{"compound": "bare amorphous Al2O3", "system": "surface Al atom (bonded to 3 O, and to Cl of the adsorbate; 0.2 Å below the adsorbate-free surface's top heavy atom) beside reacted SiCl4 (split into Cl2Si (on O) and 2 × Cl (on Al)), coverage 0.90 per nm²", "method": "r2SCAN+rVV10", "remark": "one small patch, and a learned potential made the glass; other products may be lower", "shortest bond length Al-O [Å]": 1.72, "longest bond length Al-O [Å]": 1.81, "bond length Al-Cl (to the adsorbate) [Å]": 2.13}